* CoNi₃SiGe (No. 156): MACE-MPA-0 (machine-learned potential) compression modulus 188 GPa
* Cs2UO2I4 (C2/m): PBEsol compression modulus 9 GPa
* ordered IrAsTe₀.₂₅S₀.₇₅ (No. 146): PBEsol compression modulus 178 GPa
* La₃Pd₄Ag₄ (No. 71): SevenNet-0 (machine-learned potential) compression modulus 82 GPa